First-principles data

| Compound | Symmetry | Case | Method | Remark | Result |
|---|---|---|---|---|---|
| monoclinic Al3PAs2 | Cc | - | PET-MAD-S 1.6 (machine-learned potential) | - | volume 22.1 A^3/atom |
| beta-tin-type InSb (100) surface | - | film 11.6 angstroms in thickness | DFT (PBE) | - | γ_surf 0.27 J m-2 |
| titanium silicide TiSi | - | (100) surface slab, t ≈ 7 Å, outermost Ti atoms replaced with Zr | r²SCAN+rVV10 | - | electron work function 3.59 eV |
| orthorhombic NiCoGeSi (110) surface | Pmc21 | film 8.4 angstroms in thickness | DFT (PBEsol) | - | average DOS within approximately ±0.2 eV of the Fermi level 0.565 states/eV per atom |
| trigonal indium gallium selenide InGaSe2 | P3m1 | two-dimensional (2D) nanosheet, 1L | PBE+D3(BJ) | doubtful | E_vac − E_CBM 4.24 eV |
| hexagonal intermetallic IrCu (11-20) surface | P-6m2 | film 8.0 angstroms in thickness | DFT (PBE) | doubtful: it includes the strain energy of another functional's geometry | γ_surf 2.13 J m-2 |
| orthorhombic Al2In3As2Sb3 (100) surface | Imm2 | film 8.9 angstroms in thickness | rev-vdW-DF2 | - | computed smallest valence-to-conduction band gap at the same k-point 0.738 eV |
| rhombohedral gallium aluminum phosphide GaAlP2 (11-20) surface | R3m | film 7.7 angstroms in thickness | HSE06@PBE | - | E_vac − E_CBM 4.02 eV |